[r2SCAN+rVV10] Ba2HfTe4 (No. 55), elements: Ba and Hf: lowest Ba–Hf antisite pair formation energy = 0.74 eV